Simulation summary

rhombohedral Ag3Mn3TiS8 [#166]; r²SCAN; vibrational free energy (50 K): 30 meV/atom; vibrational free energy (100 K): 25 meV/atom; vibrational free energy (200 K): 4 meV/atom; vibrational free energy (298 K): -27 meV/atom; vibrational free energy (600 K): -167 meV/atom; vibrational free energy (1000 K): -412 meV/atom
orthorhombic AgHgSI [#19]; r2SCAN+rVV10; vibrational free energy (50 K): 19 meV/atom; vibrational free energy (100 K): 8 meV/atom; vibrational free energy (200 K): -27 meV/atom; vibrational free energy (298 K): -73 meV/atom; vibrational free energy (600 K): -257 meV/atom; vibrational free energy (1000 K): -562 meV/atom
CuWO3F2 [P21/m]; r²SCAN; vibrational free energy (50 K): 66 meV/atom; vibrational free energy (100 K): 63 meV/atom; vibrational free energy (200 K): 53 meV/atom; vibrational free energy (298 K): 34 meV/atom; vibrational free energy (600 K): -60 meV/atom; vibrational free energy (1000 K): -239 meV/atom
Ag2Pt3O8 [C2/m]; r²SCAN; vibrational free energy (50 K): 64 meV/atom; vibrational free energy (100 K): 61 meV/atom; vibrational free energy (200 K): 50 meV/atom; vibrational free energy (298 K): 31 meV/atom; vibrational free energy (600 K): -63 meV/atom; vibrational free energy (1000 K): -243 meV/atom
orthorhombic SrZn2Ti2O7 [#44]; r²SCAN; vibrational free energy (50 K): 64 meV/atom; vibrational free energy (100 K): 62 meV/atom; vibrational free energy (200 K): 53 meV/atom; vibrational free energy (298 K): 35 meV/atom; vibrational free energy (600 K): -54 meV/atom; vibrational free energy (1000 K): -228 meV/atom
SrNi2TeO6 [R3]; r2SCAN+U; vibrational free energy (50 K): 64 meV/atom; vibrational free energy (100 K): 63 meV/atom; vibrational free energy (200 K): 54 meV/atom; vibrational free energy (298 K): 37 meV/atom; vibrational free energy (600 K): -51 meV/atom; vibrational free energy (1000 K): -223 meV/atom
TbCo2B2 [I4/mmm]; r²SCAN; vibrational free energy (50 K): 64 meV/atom; vibrational free energy (100 K): 62 meV/atom; vibrational free energy (200 K): 52 meV/atom; vibrational free energy (298 K): 35 meV/atom; vibrational free energy (600 K): -54 meV/atom; vibrational free energy (1000 K): -229 meV/atom
triclinic C10H16CoO10 [#2]; r2SCAN+U+rVV10; vibrational free energy (50 K): 204 meV/atom; vibrational free energy (100 K): 203 meV/atom; vibrational free energy (200 K): 198 meV/atom; vibrational free energy (298 K): 189 meV/atom; vibrational free energy (600 K): 141 meV/atom; vibrational free energy (1000 K): 39 meV/atom
monoclinic Ni3(PO4)2·8H2O [#12]; r2SCAN+U+rVV10; vibrational free energy (50 K): 185 meV/atom; vibrational free energy (100 K): 184 meV/atom; vibrational free energy (200 K): 180 meV/atom; vibrational free energy (298 K): 170 meV/atom; vibrational free energy (600 K): 118 meV/atom; vibrational free energy (1000 K): 7 meV/atom
triclinic C12H12CdCl2N2O2 [#2]; r2SCAN+rVV10; vibrational free energy (50 K): 202 meV/atom; vibrational free energy (100 K): 201 meV/atom; vibrational free energy (200 K): 195 meV/atom; vibrational free energy (298 K): 185 meV/atom; vibrational free energy (600 K): 136 meV/atom; vibrational free energy (1000 K): 34 meV/atom
orthorhombic Ba5P2O2 [#69]; r2SCAN+rVV10; vibrational free energy (50 K): 25 meV/atom; vibrational free energy (100 K): 18 meV/atom; vibrational free energy (200 K): -8 meV/atom; vibrational free energy (298 K): -45 meV/atom; vibrational free energy (600 K): -202 meV/atom; vibrational free energy (1000 K): -470 meV/atom
cubic CuFeCr4Se8 [#216]; r²SCAN; vibrational free energy (50 K): 32 meV/atom; vibrational free energy (100 K): 29 meV/atom; vibrational free energy (200 K): 11 meV/atom; vibrational free energy (298 K): -17 meV/atom; vibrational free energy (600 K): -146 meV/atom; vibrational free energy (1000 K): -377 meV/atom
orthorhombic CdGaON [#29]; r²SCAN; vibrational free energy (50 K): 62 meV/atom; vibrational free energy (100 K): 60 meV/atom; vibrational free energy (200 K): 48 meV/atom; vibrational free energy (298 K): 29 meV/atom; vibrational free energy (600 K): -67 meV/atom; vibrational free energy (1000 K): -249 meV/atom
PtSO4 [P42/m]; r²SCAN; vibrational free energy (50 K): 94 meV/atom; vibrational free energy (100 K): 92 meV/atom; vibrational free energy (200 K): 83 meV/atom; vibrational free energy (298 K): 69 meV/atom; vibrational free energy (600 K): -6 meV/atom; vibrational free energy (1000 K): -157 meV/atom
cubic Zr3Pd3Sb4 [#220]; r²SCAN; vibrational free energy (50 K): 24 meV/atom; vibrational free energy (100 K): 19 meV/atom; vibrational free energy (200 K): -3 meV/atom; vibrational free energy (298 K): -38 meV/atom; vibrational free energy (600 K): -187 meV/atom; vibrational free energy (1000 K): -444 meV/atom
trigonal MgBe2As2 [#164]; r²SCAN; vibrational free energy (50 K): 50 meV/atom; vibrational free energy (100 K): 48 meV/atom; vibrational free energy (200 K): 36 meV/atom; vibrational free energy (298 K): 15 meV/atom; vibrational free energy (600 K): -88 meV/atom; vibrational free energy (1000 K): -283 meV/atom
orthorhombic TlSrPS4 [#62]; r2SCAN+rVV10; vibrational free energy (50 K): 38 meV/atom; vibrational free energy (100 K): 32 meV/atom; vibrational free energy (200 K): 10 meV/atom; vibrational free energy (298 K): -22 meV/atom; vibrational free energy (600 K): -160 meV/atom; vibrational free energy (1000 K): -402 meV/atom
hexagonal LiTcO4·3H2O [#186]; r2SCAN+rVV10; vibrational free energy (50 K): 169 meV/atom; vibrational free energy (100 K): 167 meV/atom; vibrational free energy (200 K): 159 meV/atom; vibrational free energy (298 K): 146 meV/atom; vibrational free energy (600 K): 77 meV/atom; vibrational free energy (1000 K): -59 meV/atom
triclinic Er2(C2O4)(HPO3)2·4H2O [#2]; r²SCAN; vibrational free energy (50 K): 163 meV/atom; vibrational free energy (100 K): 161 meV/atom; vibrational free energy (200 K): 154 meV/atom; vibrational free energy (298 K): 141 meV/atom; vibrational free energy (600 K): 76 meV/atom; vibrational free energy (1000 K): -55 meV/atom
orthorhombic K3Pt2O4 [#63]; r²SCAN; vibrational free energy (50 K): 47 meV/atom; vibrational free energy (100 K): 44 meV/atom; vibrational free energy (200 K): 27 meV/atom; vibrational free energy (298 K): 2 meV/atom; vibrational free energy (600 K): -115 meV/atom; vibrational free energy (1000 K): -327 meV/atom
monoclinic ordered CuAlTe1.5Se0.5 [#5]; r2SCAN+rVV10; vibrational free energy (50 K): 30 meV/atom; vibrational free energy (100 K): 25 meV/atom; vibrational free energy (200 K): 3 meV/atom; vibrational free energy (298 K): -29 meV/atom; vibrational free energy (600 K): -171 meV/atom; vibrational free energy (1000 K): -419 meV/atom
cubic La4Rh3 [#220]; r²SCAN; vibrational free energy (50 K): 13 meV/atom; vibrational free energy (100 K): 3 meV/atom; vibrational free energy (200 K): -32 meV/atom; vibrational free energy (298 K): -79 meV/atom; vibrational free energy (600 K): -269 meV/atom; vibrational free energy (1000 K): -580 meV/atom
RbP4N7 [Pnma]; r²SCAN; vibrational free energy (50 K): 109 meV/atom; vibrational free energy (100 K): 108 meV/atom; vibrational free energy (200 K): 103 meV/atom; vibrational free energy (298 K): 92 meV/atom; vibrational free energy (600 K): 31 meV/atom; vibrational free energy (1000 K): -98 meV/atom
tetragonal MgIn [#123]; r²SCAN; vibrational free energy (50 K): 22 meV/atom; vibrational free energy (100 K): 16 meV/atom; vibrational free energy (200 K): -9 meV/atom; vibrational free energy (298 K): -46 meV/atom; vibrational free energy (600 K): -204 meV/atom; vibrational free energy (1000 K): -472 meV/atom